Simulation summary

## ZrTi2N3 [I4/mmm]
GGA-PBE results
average DOS within approximately ±0.2 eV of the Fermi level: 0.392 states/eV per atom

## NaAuCl$_{2}$ [P4/mmm], fixed NaAgCl$_{2}$ cell
revPBE results
remark: doubtful
average DOS within approximately ±0.2 eV of the Fermi level: 0.112 states/eV per atom

## MgAuF$_{3}$ [Pm$\bar{3}$m]
GGA-PBEsol results
average DOS within approximately ±0.2 eV of the Fermi level: 0.710 states/eV per atom

## TaVN$_{2}$ [Pmm2], ε_[100] = -2%, uniaxial
GGA-PBE results
average DOS within approximately ±0.2 eV of the Fermi level: 0.108 states/eV per atom
strain energy per atom: 10.10 meV atom⁻¹
uniaxial stress (tension positive): -16.55 GPa

## NbSnS$_{3}$Se [P3m1]
GGA-PBE results
average DOS within approximately ±0.2 eV of the Fermi level: 0.375 states/eV per atom

## MoAg [Cmmm]
rSCAN results
average DOS within approximately ±0.2 eV of the Fermi level: 0.650 states/eV per atom
Fermi velocity averaged over the Fermi surface: 5.961 10⁵ m/s

## WTiO$_{4}$ [Cmmm], pressure: 7.5 GPa
GGA-PBEsol results
average DOS within approximately ±0.2 eV of the Fermi level: 0.563 states/eV per atom

## HfScB2 [Pmc21], on the lattice of HfTiB2
GGA-PBEsol results
average DOS within approximately ±0.2 eV of the Fermi level: 0.644 states/eV per atom